compound; symmetry; system; functional; lowest optical phonon frequency at Γ (imaginary shown as negative) [1/cm]
Be3Mg2STe4; R3m; -; DFT (PBEsol); 24.34
ordered CdSnS1.5Te0.5; Amm2; using the Pb2Sn2S3Te cell parameters; r²SCAN+rVV10; -79.58